transition-state theory on r2SCAN+rVV10 (no better than guessing on published processes) gives the initial uptake of RuO4 after the inhibitor acetylacetone (enol) (100 Pa; a layer with a one-molecule gap in each cell wherever it stays) on bare TiN(100) versus amorphous Si3N4 with 4.3 NH2 and 4.3 NH per nm² (precursor at 10 Pa) (remark: this method missed its lab check on sticking probabilities; first steps on ideal surfaces, not a film's selectivity; one patch of a glass that a learned potential made; the limits are for a further step that takes 1 s or no time; the slab has a lower form; this approach missed its lab check on selectivity; uptake on TiN(100) is rough) a lower limit of log10 of the uptake rate on TiN(100) over that on Si3N4 (150 °C) of 7.5, a lower limit of log10 of the uptake rate on TiN(100) over that on Si3N4 (250 °C) of 6.9, a lower limit of log10 of the uptake rate on TiN(100) over that on Si3N4 (350 °C) of 6.4, a upper limit of log10 of the uptake rate on TiN(100) over that on Si3N4 (150 °C) of 10.4, a upper limit of log10 of the uptake rate on TiN(100) over that on Si3N4 (250 °C) of 9.2 and a upper limit of log10 of the uptake rate on TiN(100) over that on Si3N4 (350 °C) of 8.4.